Computed values

| formula | space group | system | theory | remark | result |
|---|---|---|---|---|---|
| dissociative electron attachment to gas-phase TaCl5 yielding Cl⁻ and TaCl4 | - | - | CCSD(T)//ωB97X-D3(BJ) | not checked against measurements | 0 K thermochemical threshold energy 0.08 eV |
| gas-phase electron-impact dissociative ionization TiClI + e⁻ → I⁺ + TiCl + 2e⁻ | - | - | B2GP-PLYP-D3(BJ)//ωB97X-D3(BJ) | not checked against measurements; includes a large, rough spin-orbit shift | 0 K thermochemical threshold energy 13.97 eV |
| gas-phase dissociative ionization e⁻ + InBr3(NCMe) → InBr3 + MeCN⁺ + 2 e⁻ | - | NCMe: acetonitrile | B2GP-PLYP-D3(BJ)//ωB97X-D3(BJ) | not checked against measurements | 0 K thermochemical threshold energy 12.96 eV |
| a-InGaZnO4 (low density, 5.24 g/cc) | - | O atom (bonded to 2 In, 1 Ga and 1 Zn at 1.86 to 2.19 Å), non-defective cell, melt-quench realization 5 | r²SCAN | such values missed their lab check; a learned potential made the glass | ¹⁷O quadrupole coupling C_Q (eQV_zz/h) 3.16 MHz; EFG tensor asymmetry 0.38 |
| carbon | #227 | O on a lattice site complexed with a monovacancy, charge 0, spin 1, about C3v symmetry, nucleus: C with 4 C at 1.53 to 1.55 Å, 2.44 Å from the atom with the most spin, mean of 3 alike | DD-PBE0 on HSE06 geometries | - | isotropic ¹³C hyperfine coupling constant 13.3 MHz; ¹³C anisotropic hyperfine parameter b (A∥ = a + 2b) 1.81 MHz; integrated spin magnetization in the atom's Voronoi volume 0.027 electrons |
| amorphous Si3N4 with 4.3 NH2 and 4.3 NH per nm² | - | surface N atom (bonded to 3 Si; 3.6 Å below the adsorbate-free surface's top heavy atom) beside intact adsorbed BuNH2, coverage 0.86 per nm² | r2SCAN+rVV10 | one small patch, and a learned potential made the glass; the surface is metastable, as it has a lower form; a bond of the surface opens | N-Si bond length (min) 1.74 angstrom; distance from N to its farthest bonded Si neighbor 1.81 angstrom |
| SnO2 in its anatase form | - | fully optimized at 0 GPa | DFT-LDA | the same calculation in r2SCAN+rVV10 missed its lab check | E_rel (rutile reference) 270.1 meV per formula unit |
| H/Si(110) at a coverage of one H on every top-layer Si atom | - | etch step F2(g) → F (on the site's neighbour H) + F (on the site's own Si), with the surface's Si-H parted, which frees HF (the first reaction of F2 near the Si-Si back bond of (*Si)(*SiH)2SiH), 1.25 nm² supercell | r2SCAN+rVV10 | not checked against measurements | product energy relative to the separated reactants -6.78 eV |
| monoclinic hafnium oxide | #14 | Nb replacing Hf, charge -1, spin 1, about C1 symmetry, nucleus: O with 2 Hf at 1.99 to 2.07 Å and 1 Nb at 2.13 Å, 2.13 Å from the atom with the most spin | DD-PBE0 on HSE06 geometries | - | ¹⁷O isotropic hyperfine coupling constant 2.93 MHz; anisotropic part b of the ¹⁷O hyperfine interaction (A∥ = a_iso + 2b) -1.75 MHz; ¹⁷O CQ -1.38 MHz; integrated spin magnetization in the atom's Voronoi volume 0.075 electrons |
| clean (111) surface of copper | - | inhibitor layer of CF3COOH (bound by CF3COOH → C2O2F3* + ½ H2), 1.48 nm² surface unit cell | optB88-vdW//r2SCAN+rVV10 | r2SCAN+rVV10 missed its lab check on layers' densities and losses | areal density at saturation (limit: no sites left, or further molecules bound more than 0.5 eV less strongly than the first) 6.1 molecules per nm² |
| a-InZnO (In:Zn = 1:1) | - | O atom (neighbours Zn at 1.99 Å (which has 4 O), Zn at 2.07 Å (4 O), In at 2.18 Å (6 O), In at 2.26 Å (4 O); 2.71 Å from the defect) at an O vacancy (charge +1; the missing O was bonded to 2 In and 1 Zn; nearest metals In at 2.0 Å, Zn at 2.1 Å, In at 2.2 Å, In at 3.1 Å and In at 3.3 Å) | LAK on r2SCAN geometries | not checked against measurements; a learned potential made the glass; it may ionize in a larger cell; this form is never the stable one in HSE06 | ¹⁷O isotropic hfcc -46.3 MHz; smallest-magnitude ¹⁷O A-tensor principal component -35.2 MHz; principal ¹⁷O HFCC (middle in magnitude) -35.5 MHz; principal ¹⁷O HFCC (largest in magnitude) -68.3 MHz |
| gas-phase dissociative ionization e⁻ + InMe(NMe3) → InMe + NMe3⁺ + 2 e⁻ | - | - | PBE0-D3(BJ)//ωB97X-D3(BJ) | not checked against measurements | 0 K thermochemical threshold energy 8.03 eV |
| surface reaction CH3N(a) → CH2N(a) + H(a) on the Si termination of TiSi(210) (unit cell axes b < c < a) | - | - | r2SCAN+rVV10//rev-vdW-DF2 | not checked against measurements | energy change of the surface reaction, each species adsorbed on its own 0.58 eV |
| vacuum-separated Hf0.5Zr0.5O2 (101) slab containing 8 cation planes and constructed from the tetragonal structure (space group P42/nmc) | - | Miller indices referred to a 3.6 × 3.6 × 5.2 Å cell, alternating Hf and Zr planes, 4 O each replaced by 2 F per surface per 45 Å² cell | r2SCAN+rVV10 | not checked against measurements; the film left that phase as it relaxed, and what it became depends on the search | mean bond length of F bound to 1 cation (at the face with the lower vacuum level) 1.88 Å; mean Bader charge of F bound to 1 cation (at the face with the lower vacuum level) -0.65 e; mean d(M–F_2c) on the lower-E_vac face 2.14 angstrom; average Bader charge QB of fluorine with 2 neighbouring cations at the face where the vacuum level is lower -0.75 e; mean d(M–F_3c) on the lower-E_vac face 2.26 angstrom; average Bader charge QB of fluorine with 3 neighbouring cations at the face where the vacuum level is lower -0.80 e |
| gas-phase reaction SiI3OCH3 → SiIOCH3 + I2 | - | - | RPBE//PBE0-D3(BJ) | the same calculation in ωB97M-V missed its lab check on main-group barriers | activation enthalpy at 298 K (one step) 242.8 kJ mol⁻¹ |
| cubic Sc2O3 | Ia-3 | interstitial H, charge +1 | r²SCAN | - | net Bader charge of one scandium atom located 3.4 Å from the centre of the defect 2.07 e; net Bader charge of one oxygen atom located 3.8 Å from the centre of the defect -1.37 e; net Bader charge of one scandium atom located 3.9 Å from the centre of the defect 2.07 e; net Bader charge of one oxygen atom located 4.4 Å from the centre of the defect -1.37 e; net Bader charge of one oxygen atom located 5.4 Å from the centre of the defect -1.37 e |
| H2 on 1L h-BN, free-standing | - | molecular adsorbate, areal density 0.74 nm⁻² | rev-vdW-DF2//r2SCAN+rVV10 | not checked against measurements | adsorption energy (negative if bound) -0.05 eV |
| NiSi2 | Fm-3m | free-standing 1.24 nm thick (111) film, 12 atomic layers, both faces Si-terminated and cut 0.78 Å above the next Ni layer, with 8 O atoms/nm² adsorbed in an ordered layer on the top face | PBEsol on rescaled r2SCAN geometries | not checked against measurements | oxygen adsorption energy ΔE_ads per adatom (referenced to ½ O2, negative if favorable, without zero-point correction) -2.35 eV |
| a-InGaO (In:Ga = 1:5) | - | H atom (neighbours Ga at 1.53 Å (which has 3 O); nearest O at 2.43 and 2.61 Å) at interstitial H (charge -1; as H on metal; nearest metals Ga at 1.5 Å, Ga at 2.5 Å, In at 2.5 Å, Ga at 3.0 Å and Ga at 3.2 Å) | LAK on r2SCAN geometries | such values missed their lab check, which had only other elements; a learned potential made the glass; usually not the lowest form at this charge; includes a lasting rearrangement of the glass | C_Q(²H) 0.089 MHz; EFG tensor asymmetry 0.05 |
| gas-phase reaction AlH2I → AlHI + H | - | - | a collision-limit estimate on ωB97M-V//PBE0-D3(BJ) | not checked against measurements | log10(k∞,max/s⁻¹) at 200 °C -21.7; log10(k∞,max/s⁻¹) at 300 °C -14.9; log10(k∞,max/s⁻¹) at 400 °C -10.2 |
| coincidence interface of NiAl(110) with Al-terminated α-Al2O3(0001) | - | coincidence-site match of 8:5 surface cells, θ = 0°, Al2O3 strain -1.8%, -3.7% | r²SCAN | this method missed its lab check; an idealized interface; the partner is strained, as a thick film wouldn't be; a lower structure may exist; the conductor's atoms have changed the termination; the work of separation splits a layer arbitrarily | work of separation along the original interface plane, each face keeping its interfacial atoms 2.88 J/m^2 |
| tungsten–rhenium neutral-atom pair in isolation | - | lowest-energy electronic state found | scalar-relativistic r2SCAN | - | energy gap between the two lowest electronic configurations found at 1.8 Å 0.91 eV; energy gap between the two lowest electronic configurations found at 2 Å 0.69 eV |
| the reaction AlCpI2* → AlI2* + (Cp)* on Al-terminated θ-CuAl2(001) | - | - | r2SCAN+rVV10//rev-vdW-DF2 | the same calculation in rev-vdW-DF2 missed its lab check; an adsorbate has partly split | forward activation barrier from the adsorbed reactant 0.53 eV |
| aqueous Ge(GeH3)F2-GeH3 | - | before any attack on the bond shown by the dash | B3LYP-D4/C-PCM | - | distance between the central Ge and the leaving Ge 2.455 angstrom |
| amorphous mixed oxide of indium, gallium and zinc in the atomic proportions 1:1:2 | - | O atom (bonded to 1 In and 3 Zn; 3.11 Å from the defect) at interstitial H (charge +1; as a hydroxyl; nearest metals Zn at 2.3 Å, In at 2.5 Å, Zn at 2.6 Å, In at 2.7 Å and Zn at 3.2 Å) | LAK on r2SCAN geometries | such values missed their lab check; a learned potential made the glass | ¹⁷O quadrupole coupling C_Q (eQV_zz/h) -1.38 MHz |
| bare W(110) | - | reaction MoCl5 → MoCl4* + Cl* at a full inhibitor layer of butylphosphonic acid (bound by BuPO3H2 → PC4H10O3* + ½ H2; 5.4 per nm²), 1.48 nm² cell, gas at 10 Pa | transition-state theory on optB88-vdW//r2SCAN+rVV10 | not checked against measurements; a by-product's leaving isn't counted; a product has no bond to the surface, and might desorb; an unconfirmed saddle; each molecule is taken to wait as the bound ion; other bonds change too; the adsorbed precursor is ionized, so this holds only at about one per cell; the product can fall back, so it assumes a further step that takes 1 s; with estimated vibrations | lg(r_net / s⁻¹) per site, competing pathways excluded, T = 250 °C -6.5; lg(r_net / s⁻¹) per site, competing pathways excluded, T = 400 °C -5.3; lg(r_net / s⁻¹) per site, competing pathways excluded, T = 550 °C -6.1 |
| amorphous In-Ga-Zn oxide (In:Ga:Zn = 1:3:2) | - | O atom (neighbours Ga at 1.93 Å (which has 4 O), Zn at 1.99 Å (4 O), Zn at 2.01 Å (4 O), In at 2.32 Å (5 O)), defect-free, quenched sample 1, 1 eV broadening, energy scale calibrated to ZnO's measured peak | r2SCAN with a full core hole | such values missed their lab check; a learned potential made the glass | O K-edge absorption threshold (taken at a cross-section of 0.25 Mb) 532.29 eV; centroid energy of the O K-edge absorption spectrum between 528 and 548 eV 538.37 eV; energy of the 1st of 3 peaks in the oxygen K-edge X-ray absorption spectrum 535.2 eV; O K-edge XAS peak position (peak 2 of 3) 540.5 eV; O K-edge absorption peak energy (3rd of 3 peaks) 545.8 eV |
| an O vacancy in amorphous In-Ga-Zn oxide (In:Ga:Zn = 5:1:3) | - | mean over sites, Fermi level at the conduction band minimum, against ½O2 | HISS | a learned potential made the glass; not checked against measurements; some of its traps are shallow in r2SCAN, and may ionise in a larger cell | energy of formation for charge state 0 3.87 eV |
| H-transfer step from adsorbed CH2CNHCH2 to the Ru(0001) surface, CH2CNHCH2* → CH2CNHCH* + H* | - | - | RPBE//rev-vdW-DF2 | not checked against measurements | energy change of the surface reaction, each species adsorbed on its own -0.04 eV |
| gallium nitride | - | F interstitial defect, charge -1, C3v symmetry, local vibrational mode: the highest of 4 found about its light atoms, mostly of atoms other than the defect's F | r²SCAN | further local modes may be missing | normalized kinetic energy distribution (KED) weight in the mode for a neighboring N atom 2.30 Å away from the defect's F 0.37; fraction of the mode's kinetic energy on an N atom 2.31 Å from the defect's F (larger fraction of 2 such atoms) 0.27; KE(N)/KE(mode) for N at 2.31 Å from defect F (lower ratio of 2 such atoms) 0.24; KE(defect F)/KE(mode) 0.04 |
| fluorinated bixbyite Y2O3(111), F areal density 3.1 × 10¹⁴ cm⁻² | - | reaction Y(acac)* + 2 F* → Y vacancy + YF2(acac)(g) at a top Y atom (originally bonded to 3 O and 3 F), surface unit cell of 1.94 nm² | r2SCAN+rVV10 | not checked against measurements; a state may be metastable | desorption energy (E_des) of the etch product 7.63 eV |
| initially bare anatase TiO2(101), after replacing 1.7 O per nm² by S | - | reaction O(surface) + H2S(g) → S(surface) + H2O(g), 1.16 nm² cell | HSE06//r2SCAN+rVV10 | not checked against measurements | average ΔE of reaction over the coverage range from zero to the present coverage 0.23 eV; mean energy of reaction for raising the coverage from 0.9 per nm² to this value 0.22 eV |